Formula; Symmetry; System; Functional; Remark; Result
neodymium-doped tetragonal Hf0.5Zr0.5O2 (space group P42/nmc) with Nd on 12.5% of its cation sites and compensating vacancies on 3.12% of its O sites; -; stress-free, one quasi-random Hf14Zr14Nd4O62 cell; r2SCAN+rVV10; "this method missed its lab check; the tetragonal cell is distorted, and is tetragonal only on average"; "εr^S (static, mean) 36.1; smallest principal component of the clamped static dielectric tensor 25.4; intermediate principal static dielectric constant (strain-clamped) 37.5; largest eigenvalue of the static dielectric tensor at fixed strain 45.6"
aqueous conversion of [Cu(C2H3O2)(H2O)] (linear, singlet, ligand bound by 1 carboxyl O) to [Cu(C2H3O2)(H2O)2] (T-shaped, singlet, ligand bound by 1 carboxyl O); -; "balanced by liquid water; ligand, in any protonation state: acetate"; ωB97M-V/SMD//B3LYP-D4 with 12 explicit outer waters and a learned potential's vibrations; "not checked against measurements; unsure by about 10 kJ/mol"; standard free energy change ΔG° at 25 °C 5.0 kJ mol⁻¹
C_Mo defect 4.1 Å beneath the Si-terminated (110) surface of Mo3Si; -; C relaxes off the site; BEEF-vdW on rescaled rev-vdW-DF2 geometries; the same calculation in rev-vdW-DF2 missed its lab check on pure metals; energy cost of replacing one molybdenum atom by carbon, relative to gaseous CH4 less 2 H2 and to solid molybdenum 4.27 eV
an O vacancy holding one H in amorphous In-Ga-Zn oxide (In:Ga:Zn = 10:1:1); -; charge +1, with H bonded to Ga at 1.63 Å, In at 2.39 Å, and 2.76 Å from the nearest O; r²SCAN; "a learned potential made the glass; this method's wavenumbers just missed their lab check"; "highest harmonic wavenumber of H 1556 1/cm; Bader charge of H -0.47 e"
gas-phase abstraction Ir(acac)(CO)2 + H → Ir(CH3C(O)CHC(CH2)O)(CO)2 + H2; -; acac: acetylacetonate; ωB97X-D3(BJ); -; "q_Ir (Hirshfeld, product 1) 0.09 e; new H-H bond length (product 2) 0.76 angstrom; Mayer bond order between the two newly bonded H atoms of the second product 1.00"
gas-phase electron-impact dissociative ionization W(PH3) + e⁻ → PH3⁺ + W + 2e⁻; -; -; ωB97M-V//ωB97X-D3(BJ); "not checked against measurements; includes a large, rough spin-orbit shift; a ground state's spin is unsure; the neutral has a lower form"; 0 K thermochemical limit for the reaction 10.82 eV
cubic indium phosphide; F-43m, No. 216; substitutional O on the P sublattice at an anti-phase boundary on (110), after sliding sideways from the ideal structure, charge +1; HSE06 on r2SCAN geometries; "not checked against measurements; the reference site may not be converged"; "E_seg at the site nearest the fault plane, negative for binding 0.059 eV; minimum segregation energy among sites near the fault, negative if attractive -0.290 eV"
wurtzite BeO; P63mc; Cu on Be's site; r2SCAN with HSE06 band edges; "a charge may not be stable; this method missed its lab check"; q_min (lowest stable charge state) -3 e
α-PbO2-structured TiO2 with 2 Ti replaced by Ta and 2 O replaced by N in a cell of 8 formula units; -; lowest arrangement found, stress-free; r2SCAN+rVV10; "this method missed its lab check; these methods wrongly put other TiO2 phases below rutile; the α-PbO2-type cell's phonons weren't tested"; energy with the rutile phase taken as zero -29.0 meV per formula unit
germanium-I; -; substitutional Sn impurity (Sn_Ge), neutral, 1e20 defects/cm³; HSE06 (partly with r2SCAN force constants) + T-matrix and Boltzmann transport; the same calculation in r2SCAN missed its lab check; "200 K lattice thermal conductivity 79.7 W/(m·K); 400 K lattice thermal conductivity 40.4 W/(m·K); 600 K lattice thermal conductivity 27.0 W/(m·K)"
reaction Mo((CH3)3CN)2Cl2* + Zn* → Mo((CH3)3CN)2Cl* + ZnCl* on Mo(110); -; -; RPBE//rev-vdW-DF2; this method puts whole depositions too far uphill; energy of reaction with all species adsorbed separately 0.41 eV
substitutional F at the O site in a-InGaZnO with In:Ga:Zn = 1:1:4; -; at an O site originally bonded to Zn at 1.91 Å, Zn at 1.95 Å, Zn at 1.96 Å, In at 2.18 Å; DD-PBE0; "a learned potential made the glass; not checked against measurements; one site in one model"; "energy of reaction of ½F2 with the oxygen vacancy of charge 0 to give a filled site of charge +1 (Fermi level at the bottom of the conduction band, negative if energetically favourable) -4.15 eV; energy of reaction of ½F2 with the oxygen vacancy of charge +2 to give a filled site of charge +1 (Fermi level at the bottom of the conduction band, negative if energetically favourable) -5.19 eV"
gas-phase reaction Ir(EtCp)(cod) → IrH(cod) + cyclo[C(CHCH3)CHCHCHCH]; -; cod: 1,5-cyclooctadiene; ωB97M-V//PBE0-D3(BJ); not checked against measurements; reaction enthalpy ΔrH at T = 298 K 359.1 kJ mol⁻¹
clean GaN(0001) surface with gallium adatoms in a (2×2) arrangement; -; "reaction C3H8(g) → CH(CH3)2* + H* (dissociative adsorption; CH(CH3)2 goes to the Ga rest atom and H to the Ga adatom) at an adatom and the nearest rest atom (bare Ga and bare Ga), 1.05 nm² cell"; r2SCAN+rVV10; not checked against measurements; "pre-reaction adsorption energy, negative when bound -0.36 eV; E_rxn (product vs. separated reactants) -0.40 eV"
rock-salt TaC(001) barrier layer of 4 atomic planes between fcc Cu(111) leads; -; listed from the bottom up, matched at 9:5:9 surface cells, strained by up to 1.3%, each crystal's close-packed rows turned from the last one's by 16° then 16°, the two leads aligned; LAK + Landauer transport; "the same calculation in r2SCAN missed its lab check on sharp joins of pure metals; an idealized interface"; "areal resistance 2.07 fΩ m²; mean probability of electron backscattering at the interface 69.8 %; Landauer G/A 0.3368 ×10¹⁵ S/m²"
gas-phase dissociative electron attachment e⁻ + WF5(NEt2) → WF4(NEt2)⁻ + F; -; -; B2GP-PLYP-D3(BJ)//ωB97X-D3(BJ); not checked against measurements; 0 K thermochemical limit for the reaction 3.22 eV